Calculations on NiCu2 (I4/mmm) with HSE06 yield an average volume per atom of 11.4 Å^3/atom.
Calculations on rhombohedral ZnIrF6 (R-3) with PBEsol yield an average volume per atom of 12.6 Å^3/atom.
Calculations on K2HgBrCl3 (Cm) with PBEsol yield an average volume per atom of 29.5 Å^3/atom.
With r2SCAN, we obtain for monoclinic Na2TlInBr4 (P2/m) (+3% [100] uniaxial strain) an average volume per atom of 31.7 Å^3/atom.